Simulation summary

Calculations on Cd₄SnSeTe₄ (R3m) with PBEsol yield a calculated band gap of 0.0 eV.
With HSE06, we obtain for InGaSbP (R3m) a calculated band gap of 0.0 eV.